When the gas-phase reaction GeCl3(SH) → GeCl3 + SH is calculated with PBE0-D3(BJ), the reactant Ge-S distance to the leaving group is 2.184 Å, the summed Wiberg-Mayer bond order to the departing ligand is 0.97, the k_rel (relaxed force constant) of the bond undergoing dissociation is 239 N/m, the sum of Bader atomic charges over the leaving ligand in the reactant is -0.30 e and the electronic dissociation energy to unrelaxed fragments is 309 kJ mol⁻¹.